Calculated properties

According to a mean-field microkinetic model on optB88-vdW//rev-vdW-DF2 (worse than guessing on published processes), thermal ALD of W on W(110) from W((CH3)3CN)2(N(CH3)2)2, then chd (doses: 10 Pa for 2 s then 100 Pa for 10 s, with 5 s purges, chd: 1,3-cyclohexadiene) (remark: this model missed its lab check; the model has no sink for the precursor's carbon, so any that stays limits growth; no growth of W, with solid C favoured; that may be false, as this functional puts deposition too far uphill) has a net W growth per cycle at 100 °C of 0.00 atoms/nm² and a net W growth per cycle at 200 °C of 0.00 atoms/nm².